First-principles data

With r2SCAN, we obtain for Ca2NiC2 (C2/c) a reflectance (450 nm) of 35 %, a reflectance (550 nm) of 33 %, a reflectance (633 nm) of 26 % and a reflectance (650 nm) of 25 %.
Calculations on Mo2TaZr (Imm2) with r2SCAN yield a reflectance (450 nm) of 55 %, a reflectance (550 nm) of 57 %, a reflectance (633 nm) of 60 % and a reflectance (650 nm) of 60 %.
With r2SCAN, we obtain for Sr2MgAu3Ge4 (P-4m2) a reflectance (450 nm) of 39 %, a reflectance (550 nm) of 42 %, a reflectance (633 nm) of 47 % and a reflectance (650 nm) of 49 %.
With r2SCAN, we obtain for Zn3In4 (P6/mmm) a reflectance (450 nm) of 88 %, a reflectance (550 nm) of 88 %, a reflectance (633 nm) of 87 % and a reflectance (650 nm) of 86 %.